DFT results

According to SevenNet-0 (machine-learned potential), orthorhombic CdZn3S2Te2 (space group Cmm2) has a volume per atom of 26.2 Å³/atom.

According to rev-vdW-DF2, KCl (space group Fm-3m) (at 3 GPa) has a reciprocal of the direction-averaged inverse hole effective mass of 1.376 m₀.

According to DFT-PBE, trigonal YScGaN3 (space group P3m1) (remark: doubtful: it includes the strain energy of another functional's geometry) has an enthalpy of formation of -1.13 eV atom⁻¹.

At the DFT (LDA) level, rhombohedral SiZr3O8 (space group R-3m) shows a calculated bandgap of 2.33 eV.

According to DFT-PBEsol, rhombohedral La2GaAlO6 (space group R-3) has a calculated bandgap of 4.24 eV.

According to DFT-r2SCAN, In3AsSb2 (space group Imm2) has a volume per atom of 32.9 Å³/atom.

At the DFT-PBEsol level, tetragonal ordered Sn0.125Si0.875 (space group I-42m) (at the lattice parameters of GeSi7) shows a shear modulus (VRH average) of 54.76 GPa, a Young's modulus E in the Hill approximation of 140.3 GPa, a single-crystal elastic constant C11 of 161.0 GPa, a single-crystal elastic constant C12 of 80.44 GPa and a single-crystal elastic constant C13 of 80.23 GPa.

According to DFT (LDA), NbNiSi (space group F-43m) (-0.75% biaxial strain in the (111) plane) has a lattice parameter a of 5.553 Å, a density of 6.969 g cm⁻³, a mean nearest-neighbour (NN) spacing of 2.398 Å, a shortest Si–X distance (X in the first shell) of 2.396 Å, a longest center-to-vertex distance in the Si coordination polyhedron of 2.430 Å and an ε_zz (z normal to the (111) plane) of 0.718 %.

At the PET-OMat-S (machine-learned potential) level, hexagonal Mn4InAlC2 (space group P-6m2) shows a lowest ω_opt(Γ) (< 0 if imaginary) of 76.08 1/cm.

According to rev-vdW-DF2, GaB3N3As (space group Cm) (at 3 GPa) has a volume per atom of 11.4 Å³/atom.

At the PBE+D3(BJ) level, hexagonal LiCd2 (space group P6/mmm) (at the lattice parameters of LiAg2) shows a lowest ω_opt(Γ) (< 0 if imaginary) of -67.87 1/cm.

According to PET-OMat-S (machine-learned potential), Cd5ZnSSe5 (space group Cm) (+2.4% uniaxial strain along [010], other dimensions held) has an E(ε) − E(0) of 3.597 meV/atom and an axial stress under uniaxial loading (tensile positive) of 1.680 GPa.

According to DFT-PBEsol, cubic ZrCu (space group Pm-3m) has a volume per atom of 16.8 Å³/atom.

According to SCAN, Ir2Pd (space group I4/mmm) (-3% uniaxial strain along [001]) has a volume per atom of 13.9 Å³/atom.

At the MACE-MPA-0 (machine-learned potential) level, monoclinic Sr2HfZrO6 (space group P21/c) shows a volume per atom of 14.1 Å³/atom.

According to DFT-PBE, ZnCr2O4 (space group I41/amd) has an effective mass of electrons of 0.88 m₀.

At the PET-OMAD-S (machine-learned potential) level, orthorhombic ordered In0.5Ga0.5S (space group Pmn21) shows a volume per atom of 21.5 Å³/atom.

According to DFT-PBEsol, Pb2TiSnO6 (space group Pmm2) (at 4 GPa) has a volume per atom of 12.8 Å³/atom.

According to DFT-PBEsol, CoNi3 (space group R-3m) (+3% biaxial strain in the (0001) plane) has a net spin moment of 0.89 μ_B/atom. In the lab, unstrained Co0.25Ni0.75 (alloy, Fm-3m) shows a saturation moment per atom of 0.89 μB.

At the DFT-PBEsol level, orthorhombic Pb2ZnO3 (space group Immm) shows an enthalpy of formation of -1.15 eV atom⁻¹.

At the SevenNet-l3i5 (machine-learned potential) level, tetragonal Pt2Co3Ni3 (space group P4mm) shows a lowest ω_opt(Γ) (< 0 if imaginary) of 94.61 1/cm.

At the DFT-PBE level, orthorhombic In3Al2N2Sb3 (space group Imm2) shows a density of states within about 0.2 eV of the Fermi energy of 0.336 states/eV per atom.

At the DFT-PBE level, rhombohedral Pt2Cu3 (space group R-3m) (+2% (11-20) biaxial strain) shows a density of states within about 0.2 eV of the Fermi energy of 0.497 states/eV per atom and an E(ε) − E(0) of 9.109 meV/atom.

At the DFT-PBEsol level, trigonal K3ClI2 (space group P-3m1) (-1.2% (11-20) biaxial strain) shows a volume per atom of 37.9 Å³/atom.